DFT results

Within LAK, LaMg$_{2}$Pd$_{9}$ (R$\bar{3}$m) (fixed Mg$_{2}$LaNi$_{9}$ cell) is found to have a density of states within about 0.4 eV of the Fermi level of 0.488 states/eV per atom.
Within MACE-MPA-0 (machine-learned potential), MoN$_{2}$Nb (P$\bar{3}$m1) (uniaxially strained by +2% along [0001]) is found to have an energy relative to the unstrained cell of 9.781 meV/atom and a uniaxial stress, positive in tension of 15.05 GPa.